Compound, Symmetry, Case, Functional, Remark, Result
tetragonal AgCu2 (001) surface, I4/mmm, -, RPBE, relaxed again to a volume 8% larger than its try's, *CO adsorption energy ΔE from RPBE -0.02 eV; *COOH adsorption energy ΔE from RPBE 0.36 eV; difference in adsorption energies ΔΔE_ads(CO − COOH) at the RPBE level -0.39 eV
BaMg2GaSi, I4mm, (001) surface, RPBE, -, *CO adsorption energy ΔE from RPBE -0.81 eV
hexagonal Sn6Mn6Zr (0001) surface, P6/mmm, -, RPBE, -, *CO adsorption energy ΔE from RPBE -1.21 eV; *COOH adsorption energy ΔE from RPBE -0.13 eV; difference in adsorption energies ΔΔE_ads(CO − COOH) at the RPBE level -1.07 eV